Calculated properties

1. chalcopyrite silver aluminum selenide, uniaxial [100] strain of +2%, laterally clamped: DD-RSH-CAM calculated direct gap E<sub>g</sub>,dir 2.756 eV; vs experimental value: unstrained AgAlSe2 (chalcopyrite, I-42d): band gap = 2.55 eV
2. Ba<sub>2</sub>CaAl<sub>2</sub>As<sub>4</sub> in No. 12: sX-LDA calculated direct gap E<sub>g</sub>,dir 0.618 eV
3. ordered Mg<sub>0.75</sub>Zn<sub>0.25</sub>O in No. 65, external pressure of 4 GPa: DD-r²SCANH calculated direct gap E<sub>g</sub>,dir 7.106 eV
4. LiNbRhTl in No. 216: HSE06 hybrid DFT calculated direct gap E<sub>g</sub>,dir 1.441 eV, directional harmonic mean hole mass ⟨1/m<sub>h</sub>*⟩⁻¹ 0.343 m_e